DFT results

DD-r²SCAN gives a cadmium-on-tin substitution in cassiterite (tin dioxide) (net spin 1 μB at charge -1 and 0 μB at charge -2) (remark: such barriers missed their lab check, and real ones can be far lower) an electron capture barrier E_b (classical, CCD, initial charge state q = -1) of 0.78 eV, a Marcus-theory energy barrier to electron capture, initial charge -1 of 0.96 eV and a ΔE_b for h⁺ capture (Marcus), initial charge state -2 of 0.42 eV.
HSE06 gives the silicon–vacancy complex (Si_{Hf}–V_{O}) in ordered Hf0.5Zr0.5O2 [Pc, No. 7] (on the O site with 2 Hf + 2 Zr neighbours at a mean 2.19 Å, net spin 1 μB at charge +1 and 0 μB at charge 0, in a metastable form at charge 0) (remark: one charge is never the lowest (negative U); such barriers missed their lab check, and real ones can be far lower) an electron capture barrier E_b (classical, CCD, initial charge state q = +1) of 0.11 eV and a Marcus-theory energy barrier to electron capture, initial charge +1 of 0.08 eV.
HSE06 gives C on O's site next to a vacancy of O in monoclinic HfO2 [P21/c] (on the O site with 4 Hf neighbours at a mean 2.20 Å and the O site with 3 Hf neighbours at a mean 2.08 Å, net spin 0 μB at charge +2 and 1 μB at charge +1, in a metastable form at charge +2) (remark: one charge is never the lowest (negative U); a lower electronic state was found; the carrier changes its orbital on the way; one vibration describes it poorly; the host also self-traps holes; such barriers missed their lab check, and real ones can be far lower) a classical hole-capture energy barrier from the crossing of the configuration-coordinate curves, initial charge +1 of 0.07 eV.
r²SCAN gives the magnesium–vacancy complex (Mg_{Si}–V_{Si}) in 4H-silicon carbide (on the quasi-cubic site of Si and the quasi-cubic site of Si, net spin 1 μB at charge -1 and 2 μB at charge -2, in a metastable form at charge -2) (remark: the same atoms are lower as another defect; may be a broken-symmetry spin state; the spin is unsure; the pair isn't bound at some charges; one vibration describes it poorly; such barriers missed their lab check, and real ones can be far lower) an electron capture barrier E_b (classical, CCD, initial charge state q = -1) of 1.95 eV and a Marcus-theory energy barrier to electron capture, initial charge -1 of 0.62 eV.
HISS predicts that Mg on Zn's site next to interstitial F in InGaZnO4 [P2/m] (with its cations ordered, net spin 1 μB at charge 0 and 0 μB at charge -1) (remark: the same atoms are lower as another defect; the carrier changes its orbital on the way; such barriers missed their lab check, and real ones can be far lower) has an electron capture barrier E_b (classical, CCD, initial charge state q = 0) of 0.09 eV, a Marcus-theory energy barrier to electron capture, initial charge 0 of 0.13 eV and a ΔE_b for h⁺ capture (Marcus), initial charge state -1 of 0.01 eV.
HSE06 predicts that Pt on Zr's site in monoclinic ZrO2 [P21/c] (net spin 0 μB at charge 0 and 1 μB at charge -1) (remark: one charge is never the lowest (negative U); the host also self-traps holes; such barriers missed their lab check, and real ones can be far lower) has a classical hole-capture energy barrier from the crossing of the configuration-coordinate curves, initial charge -1 of 0.67 eV and a ΔE_b for h⁺ capture (Marcus), initial charge state -1 of 0.62 eV.
HSE06 predicts that Mg on In's site next to a vacancy of In in bixbyite In2O3 [Ia-3] (on the In site with 6 O neighbours at a mean 2.18 Å and the In site with 6 O neighbours at a mean 2.19 Å, net spin 4 μB at charge +2 and 3 μB at charge +1) (remark: the same atoms are lower as another defect; from an extrapolated curve; such barriers missed their lab check, and real ones can be far lower) has an electron capture barrier E_b (classical, CCD, initial charge state q = +2) of 0.27 eV and a Marcus-theory energy barrier to electron capture, initial charge +2 of 0.37 eV.
r²SCAN predicts that a phosphorus-on-oxygen substitution in beta-gallium oxide [C2/m, No. 12] (on the O site with 3 Ga neighbours at a mean 1.91 Å, net spin 1 μB at charge +2 and 0 μB at charge +1, in a metastable form at charge +1) (remark: one charge is never the lowest (negative U); the host also self-traps holes; such barriers missed their lab check, and real ones can be far lower) has a classical hole-capture energy barrier from the crossing of the configuration-coordinate curves, initial charge +1 of 0.03 eV and a ΔE_b for h⁺ capture (Marcus), initial charge state +1 of 0.02 eV.
r²SCAN gives a rhenium-on-zinc substitution in wurtzite zinc oxide (net spin 2 μB at charge +3 and 3 μB at charge +2) (remark: such barriers missed their lab check, and real ones can be far lower) a classical hole-capture energy barrier from the crossing of the configuration-coordinate curves, initial charge +2 of 0.00 eV.
DD-r²SCAN gives a ruthenium-on-titanium substitution in rutile titanium dioxide [P4_2/mnm, No. 136] (net spin 2 μB at charge 0 and 1 μB at charge -1) (remark: depends on the cell's size; the host also self-traps holes; such barriers missed their lab check, and real ones can be far lower) a classical hole-capture energy barrier from the crossing of the configuration-coordinate curves, initial charge -1 of 0.86 eV and a ΔE_b for h⁺ capture (Marcus), initial charge state -1 of 0.88 eV.
DD-r²SCAN predicts that a cadmium-on-titanium substitution in tetragonal strontium titanate [I4/mcm, No. 140] (net spin 1 μB at charge +1 and 0 μB at charge 0, in a metastable form at charge 0) (remark: depends on the cell's size; may include a distortion of the host itself; such barriers missed their lab check, and real ones can be far lower) has an electron capture barrier E_b (classical, CCD, initial charge state q = +1) of 0.37 eV.
HISS gives Al on Ga's site next to Zn on Ga's site in wurtzite GaN [P63mc] (net spin 1 μB at charge 0 and 0 μB at charge -1) (remark: such barriers missed their lab check, and real ones can be far lower) an electron capture barrier E_b (classical, CCD, initial charge state q = 0) of 1.51 eV.
HSE06 predicts that the oxygen–hydrogen complex (O_{N}–H_{i}) in β-silicon nitride (on the N site with 3 Si neighbours at a mean 1.73 Å, net spin 1 μB at charge -1 and 0 μB at charge -2, in a metastable form at charge -2) (remark: one charge is never the lowest (negative U); the pair isn't bound at some charges; such barriers missed their lab check, and real ones can be far lower) has an electron capture barrier E_b (classical, CCD, initial charge state q = -1) of 0.30 eV.
r²SCAN gives a chlorine-on-oxygen substitution in cubic yttrium oxide [Ia-3, No. 206] (net spin 0 μB at charge +1 and 1 μB at charge 0) (remark: the host also self-traps holes; such barriers missed their lab check, and real ones can be far lower) a classical hole-capture energy barrier from the crossing of the configuration-coordinate curves, initial charge 0 of 1.90 eV.
HSE06 gives interstitial Ga in zinc-blende GaP [F-43m] (net spin 1 μB at charge +2 and 0 μB at charge +1, in a metastable form at charge +1) (remark: such barriers missed their lab check, and real ones can be far lower) a classical hole-capture energy barrier from the crossing of the configuration-coordinate curves, initial charge +1 of 0.45 eV and a ΔE_b for h⁺ capture (Marcus), initial charge state +1 of 0.54 eV.
HSE06 gives a manganese-on-aluminum substitution in alpha-alumina (net spin 4 μB at charge 0 and 5 μB at charge -1) (remark: the carrier changes its orbital on the way; from an extrapolated curve; such barriers missed their lab check, and real ones can be far lower) a classical hole-capture energy barrier from the crossing of the configuration-coordinate curves, initial charge -1 of 0.75 eV.